DFT results

Task: estimate the DFT-PBEsol result for the orthorhombic BaSrCdPBi (100) surface (Cmc2$_{1}$) (9.2 Å thick layer).
Answer: EA 3.02 eV